Within HSE06 hybrid DFT, CaGeP2 (I-42d, No. 122) is found to have a calculated least direct gap of 2.29 eV.
Within HSE06 hybrid DFT, LuHfTaO6 (Imm2, No. 44) is found to have a calculated least direct gap of 4.13 eV.